{"formula": "HfSSe over SnS2 (Se, Hf and S planes from the bottom up) under AbC AcB-to-AbC BaC sliding", "case": "stacking sequence read from the bottom up, capital letters denote anions, lattice-matched by strain", "xc": "r2SCAN+rVV10", "remark": "not checked against measurements", "interlayer binding energy (in AbC BaC stacking) [meV/Å²]": 16.36, "sliding barrier (out of AbC BaC stacking) [meV per unit cell]": 18.05, "sliding barrier per area (out of AbC BaC stacking) [meV/Å²]": 1.546, "sliding barrier (out of AbC AcB stacking) [meV per unit cell]": 10.51, "peak interlayer shear stress (out of AbC BaC stacking) [MPa]": 349}
{"formula": "reaction of Si(NHSiH3)F2-NHSiH3 (Si3N4 cluster model) with two HF in water to break the Si–N bond", "case": "extra explicit H2O: 3, etchant: 1 mol/L, preassociated, mechanism: associative", "xc": "ωB97M-V/SMD//B3LYP-D4", "remark": "this method missed its lab check; ωB97M-V's Si-N barriers are far below those from measured etch rates", "gas-phase electronic part of the Gibbs energy barrier at 25 °C [kJ/mol]": 21.4, "continuum solvation part of the Gibbs energy barrier at 25 °C [kJ/mol]": 22.4, "zero-point part of the Gibbs energy barrier at 25 °C [kJ/mol]": -1.5, "thermal enthalpy part of the Gibbs energy barrier at 25 °C [kJ/mol]": -0.6, "entropic (-TΔS) part of the Gibbs energy barrier at 25 °C [kJ/mol]": 1.2}
{"formula": "O adatom on Ru(0001) with 1.9 MeCp per nm² preadsorbed", "case": "cell cross-section 1.59 nm^2", "xc": "RPBE//rev-vdW-DF2", "remark": "the same calculation in rev-vdW-DF2 missed its lab check on clean surfaces", "formation energy (against H2O(g) and H2(g)) [eV]": -0.15}
{"formula": "one In adatom on 6% biaxially tensile-strained free-standing monolayer 1H-MoS2 with two S vacancies, one on each face, as near as they can be", "xc": "r2SCAN+rVV10", "remark": "not checked against measurements; the saddle is unconfirmed; assumes that the spin changes freely; leaving the opening costs more", "barrier to pass through the sheet from where it lands [eV]": 0.60, "barrier to pass through the sheet from its deepest site [eV]": 0.90}
{"formula": "germanium", "case": "S–C defect pair (S_Ge–C_Ge), at the measured lattice, charge +1, C3v symmetry, local vibrational mode: the highest of 2, 2-fold degenerate", "xc": "RPBE", "harmonic wavenumber (64-site cell, one k-point) [cm-1]": 651}
{"formula": "wurtzite Zn0.67Mg0.33O with Si on 4.17% of the cation sites and compensating vacancies on 4.17% of the cation sites", "case": "stress-free, one quasi-random Zn28Mg16Si2O48 cell", "xc": "DFT (LDA)", "remark": "not checked against measurements", "static permittivity perpendicular to c (at fixed strain)": 7.76, "static permittivity along c (at fixed strain)": 8.81}
{"formula": "Si(100)-(2×1), with one H on each dimer atom", "case": "reaction Si-H* + V(NMe2)4 → Si-V(NMe2)3* + HNMe2 (ligand exchange on a hydrogen-ended surface), 1.18 nm² cell", "xc": "rev-vdW-DF2//r2SCAN+rVV10", "remark": "not checked against measurements; a lower path may exist", "activation barrier (from the adsorbed state) [eV]": 0.70, "transition-state energy (relative to the separated reactants) [eV]": 0.09, "reverse barrier (from the adsorbed products) [eV]": 0.19, "overall barrier (largest rise from any state to a later one, desorption included) [eV]": 0.70}
{"formula": "first transition state in the aqueous cleavage of the Si-O bond of Si(OH)3-OB(OH)2 (a cluster model of borosilicate glass) by HF with H3PO4", "case": "3 further explicit waters, etchant at 1 mol/L, its parts already together, associative path; at this point: Si-F forms and 2 H transfers", "xc": "ωB97M-V/SMD//B3LYP-D4", "Si-O Wiberg bond order (bond to the leaving group)": 0.70, "intrinsic atomic orbital charge on the central Si [e]": 1.94, "intrinsic atomic orbital charge on the leaving O [e]": -0.86, "Si-F Wiberg bond order (forming bond)": 0.18}
{"formula": "orthorhombic (Pca2_1) Hf0.5Zr0.5O2(001) ferroelectric capacitor with O-terminated IrO2(100) electrodes at zero bias", "case": "8 cation planes thick, ordered alloy, rutile IrO2 strained to fit the film, abrupt single-domain model, polarization counted from cubic fluorite, with 1/2 N added for each outermost cation at its top interface, polarized away from the top interface, at the interface that the polarization points away from", "xc": "r2SCAN+rVV10", "remark": "not checked against measurements; an electrode reconstructed; the film reconstructed here", "distance from the film's outermost cations to the electrode's first plane [Å]": 2.11, "buckling of the electrode's first plane [Å]": 0.77, "Bader charge of the nearer half of the electrode [e/nm²]": -0.35, "mean Bader charge of the film's outermost N [e]": -0.16, "mean Bader charge of the film's outermost O [e]": -1.00, "greatest height of the film's N beyond its outermost cations [Å]": 2.25}
{"formula": "the reaction Ru(EtCp)2* → Ru(EtCp)* + (EtCp)* on Al/Ru-terminated RuAl(110)", "xc": "RPBE//rev-vdW-DF2", "remark": "the saddle is mainly another motion than the bond's breaking; the reactant is unbound in this method, so this means little", "activation barrier from the adsorbed reactant [eV]": 2.21}
{"formula": "pristine C54 TiSi2(001)", "case": "surface Ti atom (bonded to 8 Si, and to N of the adsorbate; 0.1 Å below the adsorbate-free surface's top heavy atom) beside intact adsorbed NH, adsorbed at a surface density of 0.64 × 10¹⁴ per cm²", "xc": "r2SCAN ΔSCF on r2SCAN+rVV10 geometries", "remark": "its lab check passed, but had no case like this; the thin slab distorts; the surface is metastable, as it has a lower form", "core-level Ti 2p3/2 binding-energy shift (relative to the substrate's own line) [eV]": 0.45, "initial-state part of the Ti 2p3/2 shift (relative to the substrate's own line) [eV]": 0.84, "final-state (screening) part of the Ti 2p3/2 shift (relative to the substrate's own line) [eV]": -0.39}
{"formula": "amorphous In-Ga oxide (In:Ga = 2:1)", "case": "O atom (bonded to 2 In and 1 Ga; 2.45 Å from the defect) at interstitial H (charge -1; as a hydroxyl; nearest metals Ga at 2.6 Å, In at 2.7 Å, In at 2.7 Å, In at 2.8 Å and Ga at 3.0 Å)", "xc": "LAK on r2SCAN geometries", "remark": "such values missed their lab check; a learned potential made the glass; it may ionize in a larger cell; metals trap two of the electrons, and in HSE06 such forms are almost never as stable as charge +1", "quadrupole coupling C_Q of ¹⁷O [MHz]": 4.44}
{"formula": "aluminum nitride", "case": "Y–C defect pair (Y_Al–C_N), charge 0, spin 1/2, about C3v symmetry, nucleus: Al with 4 N at 1.88 to 1.89 Å, 4.19 Å from the atom with the most spin, mean of 6 alike", "xc": "r2SCAN on HSE06 geometries", "quadrupole coupling eQVzz/h of ²⁷Al [MHz]": 1.16, "net spin on the atom (in its Voronoi cell) [electrons]": 0.002}
{"formula": "hafnium on the silicon site near the HfO2/silicon(001) interface", "case": "8.1 Å into the Si from interface 2, the lower (001) face of Si against HfO2, at a site bonded to 4 Si", "xc": "hybrid DFT (HSE06)", "remark": "one site in one model; one charge is only metastable; includes a wider rearrangement of the stack; its depth differs with its charge", "transition level above valence band of amorphous HfO2 (+1/0) [eV]": 2.41, "transition level below conduction band of amorphous HfO2 (+1/0) [eV]": 3.15}
{"formula": "free-standing (101) slab of polar orthorhombic (Pca21) Hf0.5Zr0.5O2 with 8 cation layers", "case": "(1×2) slab polarized along c, alternating planes of hafnium and zirconium, 1 O²⁻ per 74 Å² cell taken from the negative face and placed on the positive face", "xc": "LDA on r2SCAN+rVV10 geometries", "remark": "not checked against measurements; the bare film is only metastable", "energy change from the bare film (per pair of charges put on the faces, negative if favorable) [eV]": -1.011}
{"formula": "interstitial H near the interface of SiO2 on Si0.5Ge0.5(001) strained to Si", "case": "z = 5.4 Å into a-SiO2 (z = 0 at interface 1), nearest bonded atoms 1 O at q = +1 and 1 Si at q = -1", "xc": "hybrid DFT (HSE06)", "remark": "one site in one model; one charge is only metastable; its depth differs with its charge; this method missed its lab check", "transition level above valence band of Si0.5Ge0.5 (+1/0) [eV]": 0.96, "transition level below conduction band of Si0.5Ge0.5 (+1/0) [eV]": -0.23, "transition level above valence band of amorphous SiO2 (+1/0) [eV]": 5.28, "transition level below conduction band of amorphous SiO2 (+1/0) [eV]": 2.19, "transition level above valence band of Si0.5Ge0.5 (0/-1) [eV]": -0.09, "transition level below conduction band of Si0.5Ge0.5 (0/-1) [eV]": 0.83}
{"formula": "zirconium diboride", "sg": "P6/mmm", "case": "Be incorporated on the Zr sublattice (Be_Zr), rich limits from the elemental reference phases or the onset of spontaneous vacancy formation, neglecting secondary compound phases", "xc": "optB86b-vdW on r2SCAN geometries", "remark": "not checked against measurements; may not be converged with the cell's size", "solution energy (Zr-rich, Be from bulk Be) [eV]": 4.46, "solution energy (B-rich, Be from bulk Be) [eV]": 1.30}
{"formula": "pristine MgO(100)", "case": "etch step NF3(g) → F (on 1 Mg) + NF2 (on 3 Mg and 1 O), with the surface's O-Mg and Mg-O parted (NF3 breaking its N-F bond), supercell cross-section 1.41 nm²", "xc": "HSE06-D3(BJ)//r2SCAN+rVV10", "remark": "not checked against measurements", "activation barrier (from the adsorbed state) [eV]": 1.53, "transition-state energy (relative to the separated reactants) [eV]": 1.24, "reverse barrier [eV]": 1.85, "overall barrier (largest rise from any state to a later one) [eV]": 1.53}
{"formula": "Mo(PF3)6(a) → Mo(PF3)5(a) + PF3(a) on iodine-precovered molybdenum (110) at 3.4 I nm⁻²", "case": "cell cross-section 1.75 nm^2", "xc": "optB88-vdW//rev-vdW-DF2", "remark": "the same calculation in rev-vdW-DF2 missed its lab check on clean surfaces' barriers; the barrier may be too high, as the path starts above the reactants' lowest state; only an estimate, as no saddle converged; it binds differently on the clean surface; the clean surface's cell may differ in width; the clean surface's value is doubtful", "energy of the transition state less that on the clean surface, both relative to the gas [eV]": 0.46}
{"formula": "m-zirconium dioxide", "case": "Cr incorporated on the Zr sublattice (Cr_Zr), charge -1, spin 3/2, about C1 symmetry, nucleus: Zr with 7 O at 2.05 to 2.27 Å, 3.12 Å from the atom with the most spin", "xc": "DD-PBE0 on HSE06 geometries", "remark": "hardly checked against measurements for such a metal; the isotropic part is numerically unsure by about 3 MHz; the isotropic part lacks core polarization", "isotropic ⁹¹Zr hyperfine coupling a [MHz]": -4.17}
{"formula": "amorphous Ga-Zn oxide (Ga:Zn = 1:5)", "case": "O atom (bonded to 4 Zn; 3.75 Å from the defect) at an O vacancy (charge 0; the missing O was bonded to 1 Ga and 2 Zn; nearest metals Zn at 1.6 Å, Zn at 1.6 Å, Ga at 2.4 Å, Zn at 2.7 Å and Zn at 2.8 Å)", "xc": "HSE06 on r2SCAN geometries", "remark": "such values missed their lab check; a learned potential made the glass", "quadrupole coupling C_Q of ¹⁷O [MHz]": 2.29}
{"formula": "Al2O3 on the As-terminated In0.5Ga0.5As(001) surface", "case": "As atom (bonded to 1 S at 2.39 Å, 1 Ga at 2.60 Å and 1 In at 2.69 Å; bonded to the added S; 0.9 Å into the In0.5Ga0.5As from the interface) at an As dangling bond (backed by one As, one Ga and one In) with S in place of the As (charge 0; 1.3 Å into the In0.5Ga0.5As from the interface) in a stack", "xc": "PBEsol ΔSCF on HSE06 geometries", "remark": "atoms' shifts narrowly missed their lab check; one small model of the interface; the alloy is an ordered stand-in", "core-level As 3d binding-energy shift (relative to the mean line inside the In0.5Ga0.5As without the defect) [eV]": 0.39, "initial-state part of the As 3d shift (relative to the mean line inside the In0.5Ga0.5As without the defect) [eV]": 0.39, "final-state (screening) part of the As 3d shift (relative to the mean line inside the In0.5Ga0.5As without the defect) [eV]": 0.00}
{"formula": "alpha-tin monoxide", "sg": "P4/nmm", "case": "H–F defect pair (H_i–F_O), charge +2, C1 symmetry, local vibrational mode: the highest of 3, mainly a stretch of O-H", "xc": "DFT (r2SCAN)", "share of the mode's kinetic energy (on the defect's H)": 0.94, "share of the mode's kinetic energy (on an O 0.98 Å from the defect's H)": 0.06, "angle of the motion from the c axis (for the defect's H) [degrees]": 43}
{"formula": "Re_3 on clean W-terminated WC(0001)", "case": "adsorption only, no surface reaction", "xc": "r2SCAN+rVV10", "remark": "this method missed its lab check", "energy of the heaped or upright form less the flat-lying form [eV]": 3.12}
{"formula": "CH3CH2I* dissociation to C2H5* + I* on PF3/Ir(111) with 2.9 PF3 species/nm²", "case": "cell cross-section 1.03 nm^2", "xc": "RPBE//rev-vdW-DF2", "activation barrier from the adsorbed reactant [eV]": 1.02, "reverse activation barrier from the separately adsorbed products [eV]": 1.80, "energy of the transition state less that on the clean surface, both relative to the gas [eV]": 0.63}
{"formula": "anatase TiO2", "sg": "I41/amd", "case": "Co on Ti's site, charge -2, spin 3/2, about C2 symmetry, nucleus: O with 2 Ti at 1.83 to 1.92 Å and 1 Co at 2.02 Å, 2.02 Å from the atom with the most spin, mean of 2 alike", "xc": "DD-PBE0 on HSE06 geometries", "isotropic ¹⁷O hyperfine coupling a [MHz]": -14.5, "axial ¹⁷O hyperfine coupling b (A∥ = a + 2b) [MHz]": -1.69, "quadrupole coupling eQVzz/h of ¹⁷O [MHz]": -1.03, "net spin on the atom (in its Voronoi cell) [electrons]": 0.035}
{"formula": "anatase TiO2 with 2 W for Ti and 1 Ti vacancy in 16 formula units", "case": "lowest arrangement found, stress-free, space group C2", "xc": "r2SCAN+rVV10", "remark": "not checked against measurements", "mean bond length of Ti [Å]": 1.942, "shortest bond of Ti [Å]": 1.804, "effective coordination number of Ti": 5.8, "largest displacement of Ti from its ideal site [Å]": 0.12, "mean bond length of W [Å]": 1.871, "shortest bond of W [Å]": 1.760}
{"formula": "zircon-type ZrSiO4", "case": "N–Al defect pair (N_O–Al_Si), charge +3, spin 1/2, about C1 symmetry, nucleus: O with 1 N at 1.16 Å and 2 Zr at 2.44 to 2.65 Å, 1.16 Å from the atom with the most spin", "xc": "PBEsol on HSE06 geometries", "isotropic ¹⁷O hyperfine coupling a [MHz]": 1.27, "axial ¹⁷O hyperfine coupling b (A∥ = a + 2b) [MHz]": -43.1, "quadrupole coupling eQVzz/h of ¹⁷O [MHz]": 6.54, "net spin on the atom (in its Voronoi cell) [electrons]": 0.240}
{"formula": "bare Al(111)", "case": "surface Al atom (bonded to 8 Al, and to N of the adsorbate; 0.1 Å above the adsorbate-free surface's top heavy atom; one of 2 alike) beside intact adsorbed N2O, coverage 0.91 per nm²", "xc": "r2SCAN ΔSCF on r2SCAN+rVV10 geometries", "remark": "its lab check passed, but had no case like this; at best metastable, as a reacted form is lower", "core-level Al 2p3/2 binding energy (from the Fermi level, calibrated to one measured line) [eV]": 72.99, "core-level Al 2p3/2 binding-energy shift (relative to the substrate's own line) [eV]": 0.34, "initial-state part of the Al 2p3/2 shift (relative to the substrate's own line) [eV]": 0.33, "final-state (screening) part of the Al 2p3/2 shift (relative to the substrate's own line) [eV]": 0.01}
{"formula": "solid Fe(C6H6NO2)3 (C6H6NO2 has SMILES CC(=O)C(C#N)=C(C)[O-])", "case": "molecular crystal, sp. gr. P21/c, Z(primitive) = 8", "xc": "rev-vdW-DF2", "density [g/cm³]": 1.493, "lattice constant along the unique axis [Å]": 12.829}
{"formula": "o-hafnia", "sg": "Pca21", "case": "La–C defect pair (La_Hf–C_O), most stable geometry for each charge state", "xc": "DD-r2SCAN", "remark": "not checked against measurements", "transition level above valence band (0/-1) [eV]": 3.74, "pressure coefficient of the transition level's height above the valence band (0/-1) [meV/GPa]": -1, "pressure coefficient of the transition level's depth below the conduction band (0/-1) [meV/GPa]": 12}
{"formula": "third intermediate in the aqueous cleavage of the Si-N bond of SiF2-NH in the ring SiF2NH(SiH2NH) (a cluster model of silicon nitride) by F⁻", "case": "3 further explicit waters, etchant at 1 mol/L, associative path; at this point: adduct", "xc": "ωB97M-V/SMD//B3LYP-D4", "Si-N Wiberg bond order (bond to the leaving group)": 0.43, "intrinsic atomic orbital charge on the central Si [e]": 1.96, "intrinsic atomic orbital charge on the leaving N [e]": -0.99}